First-principles data

* (100)-oriented BaLaO surface [P4/nmm, #129], outermost layer half a plane of BaLaO, subsurface BaLaO: r2SCAN+rVV10 outward displacement of the outermost La atoms relative to the slab centre -0.18 angstrom, outward displacement of the outermost O atoms relative to the slab centre -0.22 angstrom, outward displacement of the outermost Ba atoms relative to the slab centre -0.12 angstrom
* (10-10)-oriented YNiAl surface [P-62m, #189], outermost layer Y, subsurface Ni: r2SCAN scalar surface stress ½ Tr f (positive if tensile) 0.6 N/m
* CaYCuTeSe2 [Cmcm, #63], Cr replacing Cu: HSE06 (+/0) thermodynamic transition level above the valence band edge 0.29 eV, (+/0) thermodynamic transition level below the conduction band edge 1.17 eV
* (101)-oriented AgCuZnSnTe4 surface [I-4, #82], outermost layer Ag, subsurface Te and, on the other side, outermost layer Te, subsurface Sn: r2SCAN+rVV10 mean surface energy γ 0.54 J/m2, mean tensile surface stress averaged over in-plane directions 0.2 N/m